1. V₂Ir (space group I4/mmm): PET-OMat-S (machine-learned potential) lowest zone-centre optic mode frequency (negative when imaginary) 166.6 cm-1